First-principles data

formula	symmetry	system	measured	method	remark	result
Na₂InGaS₄	No. 82	-	-	MACE-MPA-0 (machine-learned potential)	-	lowest optical-branch frequency at the BZ center (negative for an imaginary mode) 87.57 cm-1
MgCd₄S₂Se₃	No. 44	(001) biaxial strain, ε = -1.5%	-	PBEsol	-	lowest optical-branch frequency at the BZ center (negative for an imaginary mode) 33.90 cm-1
Rh₃Ga₂Al	No. 123	-	-	PBEsol	-	lowest optical-branch frequency at the BZ center (negative for an imaginary mode) 87.49 cm-1
Pb₂Sn₂SSe₃	No. 25	under uniaxial strain of -0.75% in the [010] direction	-	PET-OMat-S (machine-learned potential)	-	lowest optical-branch frequency at the BZ center (negative for an imaginary mode) -84.99 cm-1
VMnIrNi	No. 47	+2% [100] uniaxial strain, lateral dimensions fixed	-	PBEsol	doubtful	lowest optical-branch frequency at the BZ center (negative for an imaginary mode) 149.4 cm-1
GaSe	No. 58	-	GaSe (phase not stated): electronic permittivity 6.55, refractive index 3 (at 514 nm)	PBEsol	-	lowest optical-branch frequency at the BZ center (negative for an imaginary mode) 48.98 cm-1; mean clamped-ion dielectric constant 8.771; static refractive index n(0) averaged over directions 2.962
SiAsS	No. 2	under uniaxial strain of +2.4% in the [100] direction	-	HSE06+D3	-	lowest optical-branch frequency at the BZ center (negative for an imaginary mode) 111.7 cm-1
InGaZnO₄	No. 160	-	InGaZnO4 (phase not stated): electronic permittivity 3.6	r2SCAN	-	lowest optical-branch frequency at the BZ center (negative for an imaginary mode) 90.07 cm-1; mean clamped-ion dielectric constant 4.080; static refractive index n(0) averaged over directions 2.020
Hf₂SnSiO₈	No. 35	-	-	MACE-MPA-0 (machine-learned potential)	-	lowest optical-branch frequency at the BZ center (negative for an imaginary mode) 99.76 cm-1
Cs₃AgTe	No. 176	under uniaxial strain of -1% in the [0001] direction	-	SevenNet-0 (machine-learned potential)	-	lowest optical-branch frequency at the BZ center (negative for an imaginary mode) 11.14 cm-1
PtTe	P63/mmc	-	-	CHGNet 0.3.0 (machine-learned potential)	-	lowest optical-branch frequency at the BZ center (negative for an imaginary mode) -98.90 cm-1
Mg₄Nb₂O₉	No. 176	-	-	r2SCAN	-	lowest optical-branch frequency at the BZ center (negative for an imaginary mode) -142.5 cm-1; mean clamped-ion dielectric constant 3.648; static refractive index n(0) averaged over directions 1.910; Δn (ne − no) -0.134